We ran r2SCAN with semicore states on a Ga atom (bonded to 4 O at 1.83 to 1.89 Å) in amorphous Ga-Zn-O with Ga:Zn = 1:2 (defect-free, quenched sample 1) (remark: such values missed their lab check; a learned potential made the glass) and found that its C_Q(⁷¹Ga) is 18.0 MHz.
We ran HSE06 on r2SCAN geometries on a Ga atom (bonded to 5 O; 3.55 Å from the defect) at an O vacancy (charge 0; the missing O was bonded to 3 Ga; nearest metals Ga at 1.6 Å, Ga at 1.6 Å, Ga at 1.9 Å, Ga at 3.4 Å and Ga at 3.5 Å) in amorphous Ga2O3 (remark: such values missed their lab check; a learned potential made the glass) and found that its C_Q(⁷¹Ga) is 17.3 MHz.
We ran LAK on r2SCAN geometries on a Ga atom (bonded to 4 O; 3.01 Å from the defect) at an O vacancy (charge +2; the missing O was bonded to 2 In and 2 Zn; nearest metals Zn at 2.2 Å, In at 2.4 Å, In at 2.4 Å, Ga at 3.0 Å and Zn at 3.5 Å) in amorphous InGaZnO4 (remark: such values missed their lab check; a learned potential made the glass; includes a lasting rearrangement of the glass) and found that its C_Q(⁷¹Ga) is -11.4 MHz.
When a Ga atom (bonded to 4 O; 3.60 Å from the defect) at an O vacancy holding one H (charge +1; as H on metal; the missing O was bonded to 1 In and 3 Zn; nearest metals Zn at 1.8 Å, In at 2.1 Å, Zn at 2.3 Å, Zn at 2.5 Å and Zn at 3.6 Å) in amorphous phase of In-Ga-Zn-O with 1:1:2 cation stoichiometry is calculated with r2SCAN (remark: such values missed their lab check; a learned potential made the glass; the sign means little, as η is near 1), the C_Q(⁷¹Ga) is 17.3 MHz and the quadrupolar asymmetry parameter ηQ is 0.99.
When a Ga atom (bonded to 4 O at 1.82 to 1.94 Å) in amorphous phase of In-Ga-Zn-O with 1:3:2 cation stoichiometry (defect-free, quenched sample 1) is calculated with HSE06 on r2SCAN geometries (remark: such values missed their lab check; a learned potential made the glass), the C_Q(⁷¹Ga) is -21.0 MHz.
When a Ga atom (neighbours O at 1.83, 1.85, 1.94 and 2.15 Å; H at 1.67 Å; nearest metal Ga at 2.90 Å; 1.64 Å from the defect) at an O vacancy holding two H (charge 0; as two H on metals; the missing O was bonded to 4 Ga; nearest metals Ga at 1.6 Å, Ga at 2.1 Å, Ga at 2.3 Å, Ga at 2.3 Å and Ga at 3.2 Å) in amorphous In-Ga oxide (In:Ga = 1:2) is calculated with LAK on r2SCAN geometries (remark: such values missed their lab check; a learned potential made the glass), the C_Q(⁷¹Ga) is -23.7 MHz and the quadrupolar asymmetry parameter ηQ is 0.35.
When a Ga atom (bonded to 4 O at 1.83 to 1.87 Å) (the higher in coupling of 2 such) in amorphous Ga-Zn-O with Ga:Zn = 1:1 (defect-free, quenched sample 1) is calculated with HSE06 on r2SCAN geometries (remark: such values missed their lab check; a learned potential made the glass), the C_Q(⁷¹Ga) is 6.0 MHz.
When a Ga atom (with a share of the trapped electrons; neighbours O at 1.88, 1.91, 1.98 and 2.15 Å; nearest metal In at 2.79 Å; 3.64 Å from the defect) at interstitial H (charge -1; as a hydroxyl; nearest metals Zn at 2.5 Å, Zn at 2.5 Å, Zn at 2.5 Å, Ga at 3.2 Å and Ga at 3.2 Å) in amorphous phase of In-Ga-Zn-O with 1:2:1 cation stoichiometry is calculated with r2SCAN (remark: such values missed their lab check; a learned potential made the glass; metals trap two of the electrons, and in HSE06 such forms are almost never as stable as charge +1; includes a lasting rearrangement of the glass; the sign means little, as η is near 1), the C_Q(⁷¹Ga) is 10.3 MHz and the quadrupolar asymmetry parameter ηQ is 0.93.